DFT results

HSE06 gives the Ge_La–V_La complex in A-La₂O₃ (charge -1, spin 1/2, about C1 symmetry, nucleus: La with 7 O at 2.28 to 2.88 Å, 2.88 Å from the atom with the most spin) (remark: this charge is never the stable one; the isotropic part lacks core polarization) an eigenvalue of the ¹³⁹La hyperfine interaction tensor with the smallest absolute value of -11.4 MHz, an intermediate-magnitude principal value of the ¹³⁹La hyperfine tensor of -13.2 MHz and a largest-magnitude principal value of the ¹³⁹La hyperfine tensor of -13.8 MHz.